## GaAlP2 (space group P-4m2, No. 115), under 1.5 GPa
r2SCAN meta-GGA results
change in volume: -1.607 %

## KNa2VO4 (space group I-42m), at 5 GPa
HSE06 hybrid DFT results
change in volume: -9.453 %